Formula, Space group, System, Theory, Remark, Result, observed
In3Al3N4Sb2, P3m1, -, rev-vdW-DF2, -, ΔHf -0.6 eV per atom, -
anti-rutile dititanium nitride, -, (001) in-plane biaxial strain of -0.8%, DFT (r2SCAN), -, out-of-plane strain normal to (001) 0.389 %, -
CdZnSSe, P3m1, -0.8% uniaxial strain along [0001], PET-OMat-S (machine-learned potential), -, lowest optical-branch frequency at the BZ center (negative for an imaginary mode) 47.25 1/cm, -
WTi2VO8, Pmmm, uniaxially strained by -1.5% along [100], SevenNet-0 (machine-learned potential), doubtful: it relaxed to a cell whose proportions differ from the given one's by over 8%, total energy per atom referenced to zero strain 1.584 meV atom⁻¹; applied uniaxial stress (σ > 0 for tension) -2.988 GPa, -
ordered Zr0.5Ti0.5SnS4, -, nanosheet, DFT (r2SCAN), -, ionization potential 6.9 eV, -
ordered Hf0.5Zr0.25Ti0.25O2, Pm, (001) in-plane biaxial strain of +3%, MACE-MPA-0 (machine-learned potential), -, "total energy per atom referenced to zero strain 9.227 meV atom⁻¹; average in-plane normal stress (+ tensile, − compressive) 4.042 GPa", -
InAlNSb, Pm, "under biaxial strain of +1.6% in the (001) plane, other dimensions fixed", PBE+D3(BJ), -, computed bandgap energy 0.0 eV, -
Ag2AlBC2, P-6m2, -, MACE-MPA-0 (machine-learned potential), doubtful: it relaxed to a cell whose proportions differ from the given one's by over 8%, V/N 13 Å3/atom, -
ZnBi2O6, Pmn21, uniaxially strained by -1.2% along [010], DFT-PBE, -, total energy per atom referenced to zero strain 0.510 meV atom⁻¹; applied uniaxial stress (σ > 0 for tension) -0.899 GPa, -
MgCdZnS3, P3m1, -, DFT (r2SCAN), -, ΔHf -1.1 eV per atom, -
ZrRuSi, P-62m, -, SCAN, -, N(E) within ~0.2 eV of EF 0.401 states/eV per atom, -
Nb2WCN2, Cm, -, DFT-PBE, -, V/N 11 Å3/atom, -
Hf2TiTaSi4, Pmmm, at 12 gigapascals, DFT (r2SCAN), -, lattice parameter a 3.647 Å; lattice constant b 4.401 Å; c 7.474 Å; mass density 9.665 g/cm³; average nearest-neighbor distance 2.585 Å; mean Ta-site bond distance (CN = 12) 2.753 Å, -
SnGeS2, -, "sheet, +1.5% uniaxial strain in its plane, at right angles to a shortest lattice vector", rev-vdW-DF2, -, in-plane strain perpendicular to the loading direction -0.642 %, -
Ru2P3, P63/mmc, -, DFT-PBEsol, -, V/N 15 Å3/atom, -
lithium hexachloroniobate, R-3, uniaxially strained by -2.4% along [0001], DFT-PBEsol, -, mean transverse strain ε_trans 0.820 %, -
Nb3W3Al2, R32, -, PET-OMAD-S (machine-learned potential), -, elastic modulus C44 100.5 GPa; Poisson's ratio νH in the Hill approximation 0.305; longitudinal sound velocity vl (polycrystalline) 5.175 km/s; polycrystalline transverse sound velocity 2.743 km/s; elastic Debye temperature θD 361.9 K, -
WSTe, R3m, at 2 gigapascals, PBE+D3(BJ), -, computed lowest direct bandgap 1.357 eV, -
FeRu, P4/mmm, uniaxially strained by +0.5% along [100], DFT-PBEsol, doubtful, lowest optical-branch frequency at the BZ center (negative for an imaginary mode) 160.8 1/cm, -
Hg2H, P-3m1, in the Ag2H lattice, SevenNet-0 (machine-learned potential), without LO-TO splitting, highest-frequency Γ mode without LO–TO splitting 187 1/cm, -
Hf5NbN6, P-3m1, "under biaxial strain of +1% in the (0001) plane, other dimensions fixed", DFT-PBE, -, "N(E) within ~0.4 eV of EF 0.333 states/eV per atom; total energy per atom referenced to zero strain 4.265 meV atom⁻¹; average in-plane normal stress (+ tensile, − compressive) 6.033 GPa", -
CdCoTe2, P-4m2, -, MACE-MPA-0 (machine-learned potential), -, arithmetic mean of the Voigt and Reuss shear moduli 12.98 GPa; Hill-averaged Young's modulus 34.72 GPa; maximum zone-centre phonon frequency ω_max of the modelled cell 200.2 1/cm; Poisson's ratio νH in the Hill approximation 0.338; longitudinal sound velocity vl (polycrystalline) 3.015 km/s; polycrystalline transverse sound velocity 1.493 km/s, -
ordered MoS0.5Se0.5Te, Cm, "[100], [010] shear strain component = +6.75%", DFT (LDA), -, reciprocal of the direction-averaged inverse hole effective mass 1.344 mₑ, -
cubic SrTiO3, Pm-3m, +1.6% uniaxial strain along [110], DFT-PBEsol, -, mass density 5.123 g/cm³; average nearest-neighbor distance 2.107 Å; shortest center-to-vertex distance in the Ti coordination polyhedron 1.940 Å; longest Ti–X distance (X = first-shell neighbor) 1.958 Å; mean transverse strain ε_trans -0.389 %, unstrained SrTiO3 (Pm-3m): density 5.123 g/cm³ (298 K)